gaseous [La(NHMe)3]2 by PBE0-D3(BJ) => smallest La-N interatomic distance, central atom to ligand 2.273 Å, largest La-N separation between central La and a ligand N 2.534 Å, intrinsic atomic orbital partial charge on the central lanthanum 1.15 e, q_Bader(La), central atom 2.05 e, central atom–central atom distance 3.896 Å
gaseous La(triaz)3, triaz: 1,3-diisopropyltriazenido by PBE0-D3(BJ) => smallest La-N interatomic distance, central atom to ligand 2.496 Å, largest La-N separation between central La and a ligand N 2.524 Å, intrinsic atomic orbital partial charge on the central lanthanum 1.12 e, q_Bader(La), central atom 2.19 e
gaseous [La(NCO)3]2 by PBE0-D3(BJ) => smallest La-N interatomic distance, central atom to ligand 2.263 Å, largest La-N separation between central La and a ligand N 2.446 Å, intrinsic atomic orbital partial charge on the central lanthanum 1.42 e, q_Bader(La), central atom 2.28 e, central atom–central atom distance 4.723 Å